Simulation summary

We ran HSE06 on r2SCAN geometries on W on Si's site at the perfect 60° dislocation in Si (Fd-3m) (Burgers vector 1/2⟨110⟩, line along ⟨110⟩, glide plane (111), core structure: glide set, with a 5/7 ring and its core atoms paired along the line, one defect per 15.4 Å of line) (remark: the same calculation in r2SCAN missed its lab check) and found that its binding energy to the dislocation (positive if they attract, Fermi level 0.23 eV above the valence band) is 1.44 eV and its binding energy to the dislocation (positive if they attract, Fermi level 0.73 eV above the valence band) is 1.11 eV. When interstitial O at the Si core of the basal 90° Shockley partial in hexagonal SiC (P63mc, no. 186) (4H polytype, Burgers vector 1/3⟨1-100⟩, line along ⟨11-20⟩, glide plane (0001), core structure: glide set, with the single-period reconstruction, one defect per 12.3 Å of line) is calculated with dielectric-dependent r2SCAN hybrid on r2SCAN geometries (remark: the same calculation in r2SCAN missed its lab check in Si; the clean core has a lower form, which was corrected for), the binding energy to the dislocation (positive if they attract, charge 0) is 3.80 eV.